With ωB97X-D3(BJ), we obtain for gaseous NbF4(NHtBu) (name: (tert-butylamido)tetrafluoroniobium) an E_ZPE of 4.029 eV.

Calculations on gaseous YCp2Br (name: bromobis(cyclopentadienyl)yttrium) with ωB97X-D3(BJ) yield an E_ZPE of 4.626 eV.

With ωB97X-D3(BJ), we obtain for gaseous CoCp(CO)(py)⁻ (doublet, anion of: carbonyl(cyclopentadienyl)(pyridine)cobalt) an E_ZPE of 4.840 eV.

With ωB97X-D3(BJ), we obtain for gaseous Pt(MeCp)HMe2 (name: hydridodimethyl(methylcyclopentadienyl)platinum) an E_ZPE of 5.328 eV.